{"compound": "Ge1 Pd4 Si3 Sr2", "space_group": "P-4m2", "method": "DFT (r2SCAN)", "remark": "metallic, and in good metals electrons carry most of the heat", "Pugh ratio (K/G)": 2.57, "longitudinal elastic wave velocity (v_l) [km s⁻¹]": 4.80, "shear-wave speed c_s [km s⁻¹]": 2.43, "average elastic wave velocity v_m [km s⁻¹]": 2.72, "Debye temperature θ_D [K]": 305, "κ_min [W/m-K]": 0.76}
{"compound": "As1 Mn2 Ni3", "space_group": "R-3m", "method": "DFT (r2SCAN)", "remark": "metallic, and in good metals electrons carry most of the heat", "Pugh ratio (K/G)": 1.91, "longitudinal elastic wave velocity (v_l) [km s⁻¹]": 5.83, "shear-wave speed c_s [km s⁻¹]": 3.24, "average elastic wave velocity v_m [km s⁻¹]": 3.61, "Debye temperature θ_D [K]": 461, "κ_min [W/m-K]": 1.3}
{"compound": "Ba1 Br2 O6", "space_group": "C2/c", "method": "DFT (r2SCAN)", "Pugh ratio (K/G)": 1.41, "longitudinal elastic wave velocity (v_l) [km s⁻¹]": 3.25, "shear-wave speed c_s [km s⁻¹]": 1.96, "average elastic wave velocity v_m [km s⁻¹]": 2.17, "Debye temperature θ_D [K]": 246, "κ_min [W/m-K]": 0.58}
{"compound": "Mg4Pd3Zn", "space_group": "P4/mmm", "method": "DFT (r2SCAN)", "remark": "metallic, and in good metals electrons carry most of the heat", "Pugh ratio (K/G)": 2.50, "longitudinal elastic wave velocity (v_l) [km s⁻¹]": 4.64, "shear-wave speed c_s [km s⁻¹]": 2.37, "average elastic wave velocity v_m [km s⁻¹]": 2.66, "Debye temperature θ_D [K]": 314, "κ_min [W/m-K]": 0.82}